Crystal	Symmetry	Method	Cell volume per atom [Å^3/atom]
Cd2 Mg1 Se2 Te1	#156	PBEsol	29.4